Computed values

r²SCAN+rVV10 with HSE06 band edges run on R-3m Sr3P2O8(01-12) on Fm-3m GeTe(110) finished: band offset VBM(film) − VBM(substrate) = -3.83 eV, band offset CBM(film) − CBM(substrate) = 3.42 eV
r²SCAN+rVV10 with HSE06 band edges run on rock-salt MgO (100) grown on tetragonal CsN₃ (112) finished: band offset VBM(film) − VBM(substrate) = 0.139 eV, band offset CBM(film) − CBM(substrate) = 1.43 eV
r²SCAN+rVV10 with HSE06 band edges run on anti-PbCl2-type Cs₂S (001) grown on cubic InP (100) finished: band offset VBM(film) − VBM(substrate) = 0.0512 eV, band offset CBM(film) − CBM(substrate) = 1.89 eV
r²SCAN+rVV10 with HSE06 band edges run on trigonal ZrS₂ (0001) grown on hexagonal MoSe₂ (0001) finished: band offset VBM(film) − VBM(substrate) = -1.45 eV, band offset CBM(film) − CBM(substrate) = -1.18 eV
r²SCAN+rVV10 with HSE06 band edges run on wurtz-stannite AgCd₂GaS₄ (100) grown on cubic RuGe (100) finished: band offset VBM(film) − VBM(substrate) = -1.21 eV, band offset CBM(film) − CBM(substrate) = 0.467 eV
r²SCAN+rVV10 with HSE06 band edges run on tetragonal AlInP₂ (100) [zincblende (110)] grown on orthorhombic SrZrO₃ (010), coincidence cell 4 finished: band offset VBM(film) − VBM(substrate) = 3.33 eV, band offset CBM(film) − CBM(substrate) = 0.216 eV
r²SCAN+rVV10 with HSE06 band edges run on orthorhombic BaI₂ (001) grown on orthorhombic AlGaN₂ (010) [wurtzite (10-10)], coincidence cell 3 finished: band offset VBM(film) − VBM(substrate) = -0.369 eV, band offset CBM(film) − CBM(substrate) = -0.861 eV
r²SCAN+rVV10 with HSE06 band edges run on zircon-type HfSiO₄ (101) grown on cubic AlAs (110) finished: band offset VBM(film) − VBM(substrate) = -2.52 eV, band offset CBM(film) − CBM(substrate) = 2.79 eV
r²SCAN+rVV10 with HSE06 band edges run on Ibam SiSe2(100) on P42/mnm SnO2(101) finished: band offset VBM(film) − VBM(substrate) = 1.40 eV, band offset CBM(film) − CBM(substrate) = 1.20 eV
r²SCAN+rVV10 with HSE06 band edges run on cubic NaBr (110) grown on hexagonal WSe₂ (0001), coincidence cell 2 finished: band offset VBM(film) − VBM(substrate) = -1.70 eV, band offset CBM(film) − CBM(substrate) = 2.23 eV
r²SCAN+rVV10 with HSE06 band edges run on tetragonal BPO₄ (100) grown on tetragonal CuInS₂ (110) finished: band offset VBM(film) − VBM(substrate) = -6.55 eV, band offset CBM(film) − CBM(substrate) = 1.90 eV
r²SCAN+rVV10 with HSE06 band edges run on Pnma SrIn2O4(001) on F-43m GaP(110) finished: band offset VBM(film) − VBM(substrate) = -2.01 eV, band offset CBM(film) − CBM(substrate) = -0.730 eV